DFT results

borophosphosilicate glass with three B and two P to 14 Si (modelled as Si28B6P4O75), reaction Si-O + H2O → Si-OH + H-O of one molecule with one Si-O bond, at one 1.62 Å bond picked for a low transition state, with the attacked Si bonded to 4 O, and the leaving O to 2 Si at an angle of 133° to the bond by r2SCAN on r2SCAN+rVV10 geometries (remark: not checked against measurements; the glass is a bond-switching model) => energy of the molecule beside the bond before it reacts (relative to the free gas and the empty glass) -0.78 eV
amorphous Si₄₄O₆₆ (SiOₓ, x = 1.5), reaction Si-Si + NH3 → Si-NH2 + H-Si of one molecule with one Si-Si bond, local geometry of one site picked for a low-lying saddle point: 2.42 Å bond from the attacked Si (bound to 2 O, 2 Si) to the leaving Si (bound to 2 O, 2 Si, angles to the bond 102°, 111° and 117°) by r2SCAN on r2SCAN+rVV10 geometries (remark: not checked against measurements; the glass is a bond-switching model) => energy of the molecule beside the bond before it reacts (relative to the free gas and the empty glass) -0.02 eV
hydrogenated silicon nitride glass (SiN:H, H atomic fraction 20%) represented by Si₄₄N₆₂H₂₆, reaction Si-N + NH3 → Si-NH2 + H-N of one molecule with one Si-N bond, attack at the Si of one SiN4 unit, 1.75 Å bond taken as typical, leaving N shared by 3 Si at 116° and 125° to this bond by rev-vdW-DF2 on r2SCAN+rVV10 geometries (remark: not checked against measurements; the glass is a bond-switching model) => energy of the molecule beside the bond before it reacts (relative to the free gas and the empty glass) -0.10 eV
porous organosilicate glass (SiCOH) with a CH3:Si ratio of 2:3 (Si₂₇C₁₈O₄₅H₅₄ model), reaction Si-O + HBr → Si-Br + H-O of one molecule with one Si-O bond, for a single site chosen for its low-energy product, bond length 1.63 Å, the Si under attack bound to 3 O and 1 C and the departing O to 2 Si at 151° to that bond by PBE0-D3(BJ) on r2SCAN+rVV10 geometries (remark: not checked against measurements; the glass is a bond-switching model) => energy of the molecule beside the bond before it reacts (relative to the free gas and the empty glass) -0.38 eV